Calculated properties

Calculations on a surface Zr atom (bonded to 6 O, and to O of the adsorbate; 1.3 Å below the adsorbate-free surface's top heavy atom) beside intact adsorbed iPrOH on clean monoclinic ZrO2(-111) slab (adsorbed at a surface density of 0.75 × 10¹⁴ per cm²) with PBEsol ΔSCF on r²SCAN+rVV10 geometries (remark: its lab check passed, but had no case like this; less sure for a transition metal in a compound) yield a Zr 3d5/2 BE shift from the substrate signal of 0.03 eV.